Pb2SSe, sheet by HSE -> calculated band gap 1.81 eV
TiTa2C3 (P-3m1, #164), uniaxial strain ε = -2.4% along [0001] by GGA-PBEsol -> calculated band gap 0.00 eV
SnMoSi (P3_212, #153), -3% (0001) biaxial strain, out-of-plane dimension fixed by DFT-LDA -> calculated band gap 0.16 eV
TiZrPb2O6 (P4mm, #99) by DFT-LDA -> ΔH_f -2.65 eV atom⁻¹